{"compound": "Mo((CH3)3CN)2(N(CH3)2)2 adsorbed on Mo(321) precovered with 16.2 B per nm²", "system": "simulation cell of 1.67 nm² in the surface plane", "method": "RPBE//rev-vdW-DF2", "remark": "the same calculation in rev-vdW-DF2 missed its lab check on clean surfaces; an adsorbed state may be short-lived; the clean surface was searched harder than the layer", "weakening of adsorption relative to the clean surface (positive if weaker) [eV]": 0.09}